We ran DFT (PBE) on CuSn₄ [No. 68] (-1.5% biaxial strain in the (010) plane) and found that its mean density of states in a window of roughly ±0.2 eV centred on EF is 0.449 states/eV per atom, its elastic strain energy is 4.525 meV/atom and its average in-plane stress (σxx + σyy)/2 (tensile > 0) is -2.034 GPa.